- ferroelectric orthorhombic HfO₂, Agᵢ diffusion, path: the lowest for long-range travel along one line, charge 0: DFT (r2SCAN) (remark: a rival form or path lies close; the supercell may bias an open shell's anisotropy; not checked against measurements) slope of migration energy vs. tensile biaxial strain in the (001) plane -174 meV/%, strain derivative of the migration barrier for uniaxial stress along [100] (tensile strain positive) -48 meV/%